First-principles data

| formula | method | remark | result |
|---|---|---|---|
| IrAs3 (100)/Ca2PI (10-14) | r²SCAN+rVV10 | - | work of interfacial separation 0.92 J/m2; closest atomic contact across the interface 2.46 Å; interfacial dipole shift 1.79 eV |
| GdSb (100)/Ti2GaC (0001) | r²SCAN+rVV10 | - | work of interfacial separation 2.52 J/m2; closest atomic contact across the interface 2.75 Å; contact potential difference -0.73 eV |
| Tl(0001) on PbF2(111) (fluorite structure) | r²SCAN+rVV10 | this method failed a lab check: a work of adhesion's change between two substrates | work of separation (WoS) 0.40 J/m2; interfacial work of adhesion (bounded above by 2γ of the metal) 0.40 J/m2; contact angle θ 98 ° |
| Ta2Si (112)/PtSe2 (0001) | r²SCAN+rVV10 | - | work of interfacial separation 2.03 J/m2; closest atomic contact across the interface 2.55 Å; contact potential difference -1.21 eV |
| Fm-3m Rh2P(111) on F-43m BAs(111)B | r²SCAN+rVV10 | this method failed a lab check: work of separation | work of interfacial separation 2.24 J/m2 |
| PtF4 (010)/CaGe2O5 (010) | r²SCAN+rVV10 | - | work of interfacial separation 1.12 J/m2; closest atomic contact across the interface 2.02 Å; interfacial dipole shift 2.65 eV |
| cubic La (111)/CeO2 (111) | r²SCAN+rVV10 | this method failed a lab check: work of separation | work of interfacial separation 2.63 J/m2 |
| I-42d ZnGeAs2(110) on F-43m GaP(110) | r²SCAN+rVV10 | - | work of separation (WoS) 1.84 J/m2; minimum atom–atom separation across the interface 2.31 Å; potential step due to the interface dipole -0.07 eV |
| Cmcm Pd3Te2(010) on P6422 TaSi2(10-10) | r²SCAN+rVV10 | - | work of interfacial separation 2.93 J/m2; closest atomic contact across the interface 2.31 Å; contact potential difference 0.90 eV |
| AgMg(110) on Al-ended Ti2AlC(0001) (211 MAX structure) | r²SCAN+rVV10 | - | work of separation (WoS) 2.00 J/m2; interfacial work of adhesion (bounded above by 2γ of the metal) 2.00 J/m2; contact angle θ 33 °; interfacial distance 2.29 Å |
| BaTiSi3O9 (11-20)/FeSe2 (001) | r²SCAN+rVV10 | - | work of interfacial separation 0.53 J/m2; closest atomic contact across the interface 1.93 Å; interfacial dipole shift 1.71 eV |
| ferroelectric orthorhombic ZrO2 (110)/Sr3BiN (110) | r²SCAN+rVV10 | - | work of interfacial separation 1.33 J/m2; closest atomic contact across the interface 2.47 Å; interfacial dipole shift 0.54 eV |
| tetragonal PbTiO3 (210)/Ba3TiS5 (001) | r²SCAN+rVV10 | - | work of interfacial separation 1.39 J/m2; closest atomic contact across the interface 2.24 Å; interfacial dipole shift 0.97 eV |
| Nb5Se4 (100)/SiC (110) (F-43m) | r²SCAN+rVV10 | this method failed a lab check: work of separation | work of interfacial separation 1.19 J/m2 |
| ScPd3 (100)/CaSe (100) | r²SCAN+rVV10 | this method failed a lab check: work of separation | work of interfacial separation 1.34 J/m2 |
| CoGe (001)/ZrW2 (100) | r²SCAN+rVV10 | - | work of interfacial separation 5.09 J/m2; closest atomic contact across the interface 2.32 Å; contact potential difference 0.62 eV |
| interface between Ti (0001) and Ta-terminated ε-Fe2N-structured Ta2N (10−11) | r²SCAN+rVV10 | this method failed its lab check | work of separation (WoS) 4.98 J/m2; interfacial work of adhesion (bounded above by 2γ of the metal) 4.81 J/m2; contact angle θ 0 ° |
| Mo (110)/Ni3P (110) | r²SCAN+rVV10 | - | work of interfacial separation 4.03 J/m2; closest atomic contact across the interface 2.38 Å; contact potential difference -0.09 eV |
| TeO2 (110)/MgBr2 (0001) | r²SCAN+rVV10 | - | work of interfacial separation 0.16 J/m2; closest atomic contact across the interface 3.40 Å; interfacial dipole shift 0.04 eV |
| CuAl2 (211)/Fe (110) | r²SCAN+rVV10 | - | work of interfacial separation 4.01 J/m2; closest atomic contact across the interface 2.38 Å; contact potential difference -0.70 eV |
| V8N (100)/Co2MnSn (110) | r²SCAN+rVV10 | - | work of interfacial separation 5.15 J/m2; closest atomic contact across the interface 2.48 Å |
| interface between CuPd (110) and monoclinic tungsten trioxide-structured WO3 (001) | r²SCAN+rVV10 | this method failed a lab check: a work of adhesion's change between two substrates | work of separation (WoS) 0.74 J/m2; interfacial work of adhesion (bounded above by 2γ of the metal) 0.74 J/m2; contact angle θ 128 ° |
| Nb3S4 (11-20)/Ta2O5 (110) | r²SCAN+rVV10 | this method failed a lab check: work of separation | work of interfacial separation 0.82 J/m2 |
| Fd-3m YRh2(110) on Im-3m W(110) | r²SCAN+rVV10 | - | work of interfacial separation 4.80 J/m2; closest atomic contact across the interface 2.41 Å; contact potential difference -0.80 eV |
| MnPd (110)/MoO3 (100) | r²SCAN+rVV10 | this method failed a lab check: work of separation | work of interfacial separation 1.57 J/m2 |
| P-3m1 PdTe2(0001) on I-42d ZnSnAs2(110) | r²SCAN+rVV10 | this method failed a lab check: work of separation | work of interfacial separation 0.57 J/m2 |
| BaTe3 (001)/InGaAs2 (001) [zincblende (100)] | r²SCAN+rVV10 | - | work of interfacial separation 0.64 J/m2; closest atomic contact across the interface 2.61 Å; interfacial dipole shift 1.83 eV |
| triclinic HfZrO4 (110) [baddeleyite (110)]/TiO2 (100) (P4_2/mnm) | r²SCAN+rVV10 | - | work of interfacial separation 1.18 J/m2; closest atomic contact across the interface 1.85 Å; interfacial dipole shift -1.46 eV |
| VIr3 (100)/LaSe (100) | r²SCAN+rVV10 | - | work of interfacial separation 2.84 J/m2; closest atomic contact across the interface 2.69 Å; contact potential difference 2.84 eV |
| FeP2 (101)/CoAsS (010) | r²SCAN+rVV10 | - | work of interfacial separation 2.78 J/m2; closest atomic contact across the interface 2.18 Å; interfacial dipole shift -0.18 eV |
| CoB (001)/FeSn2 (110) | r²SCAN+rVV10 | - | work of interfacial separation 2.81 J/m2; closest atomic contact across the interface 2.16 Å; contact potential difference 0.53 eV |
| bcc W (111)/Cr2O3 (0001) | r²SCAN+rVV10 | this method failed a lab check: work of separation | work of interfacial separation 2.93 J/m2 |